a substrate-free film comprising 5 (111) cation planes of the cubic HfO2 crystal (P-43m) (in-plane lattice relaxed, with areas as cut, bare, held to its symmetry) was studied in r2SCAN+rVV10 (remark: not checked against measurements; keeps its phase only while its symmetry is held; the k-mesh can miss a band edge), where its bulk-based electron affinity of the surface with the higher vacuum level equals 3.00 eV and its electron affinity E_vac − EC (bulk EC, lower of the two faces' vacuum levels) equals 2.41 eV. an unsupported MgO(100) film (NaCl structure, Fm-3m, 8 cation layers) (in-plane lattice: relaxed, reference area: as cut, surfaces: bare) was studied in r2SCAN+rVV10 (remark: not checked against measurements; the k-mesh can miss a band edge), where its mean electron affinity χ of the two faces, referenced to the bulk conduction band minimum equals -0.35 eV. an unsupported 2-cation-layer (111) slab cleaved from ferroelectric o-ZrO2 (Pca21) (polar c axis, OH⁻ groups added to the positive face and H⁺ ions to the negative face, 1 of each per 46 Å² surface cell) was studied in one-shot HSE06 on r2SCAN+rVV10 orbitals and geometries (remark: not checked against measurements; sensitive to the arrangement of H; the k-mesh can miss a band edge), where its Eea relative to the bulk conduction-band edge (positively polarised face) equals 2.03 eV and its bulk-referenced electron affinity (negative polarization face) equals 1.71 eV. a free-standing (111) film of 8 cation layers cut from cubic (fluorite, Fm-3m) CeO2 (bare) was studied in r2SCAN+rVV10 (remark: not checked against measurements; the k-mesh can miss a band edge), where its mean electron affinity χ of the two faces, referenced to the bulk conduction band minimum equals 4.51 eV. Within one-shot HSE06 on r2SCAN+rVV10 orbitals and geometries, a free-standing (-111) slab of monoclinic (P21/c) Hf0.5Zr0.5O2 with 2 cation layers (clean slab, Hf planes alternating with Zr planes, in-plane lattice optimized, areas referred to the as-cut slab) (remark: not checked against measurements; the k-mesh can miss a band edge) is found to have a bulk-based electron affinity of the surface with the higher vacuum level of 2.52 eV and an electron affinity E_vac − EC (bulk EC, lower of the two faces' vacuum levels) of 2.40 eV. a free-standing rutile (P42/mnm) TiO2(001) slab with 10 cation layers (2×2 in-plane cell, uptake of 2 H2O per face per 84 Å²) was studied in one-shot HSE06 on r2SCAN+rVV10 orbitals and geometries (remark: not checked against measurements; sensitive to the arrangement of H; one-shot gaps come out too wide in this compound; the k-mesh can miss a band edge), where its mean electron affinity χ of the two faces, referenced to the bulk conduction band minimum equals 3.92 eV. Within one-shot HSE06 on r2SCAN+rVV10 orbitals and geometries, a free-standing (110) film of 8 cation layers cut from zinc blende (F-43m) AlN (hkl relative to a 4.4 Å × 4.4 Å × 4.4 Å cell, unpassivated) (remark: not checked against measurements; the k-mesh can miss a band edge) is found to have a mean electron affinity χ of the two faces, referenced to the bulk conduction band minimum of 2.57 eV. an isolated slab of 6 cation layers cut parallel to the (100) plane of β-Ga2O3 (space group C2/m) (orientation given for a 12.2 × 3.0 × 5.8 Å bulk cell, uncapped film at its equilibrium in-plane lattice constants, areas referred to the as-cut film) was studied in one-shot HSE06 on r2SCAN+rVV10 orbitals and geometries (remark: not checked against measurements; the k-mesh can miss a band edge), where its mean electron affinity χ of the two faces, referenced to the bulk conduction band minimum equals 4.09 eV. Within r2SCAN+rVV10, a free-standing (100) film of 5 cation layers cut from rutile (P42/mnm) SnO2 (bare) (remark: not checked against measurements; the k-mesh can miss a band edge) is found to have a mean electron affinity χ of the two faces, referenced to the bulk conduction band minimum of 6.60 eV. a free-standing (10-10) film of 3 cation layers cut from wurtzite (P63mc) ZnO (bare) was studied in HSE06 on r2SCAN+rVV10 geometries (remark: not checked against measurements; the k-mesh can miss a band edge), where its mean electron affinity χ of the two faces, referenced to the bulk conduction band minimum equals 4.67 eV.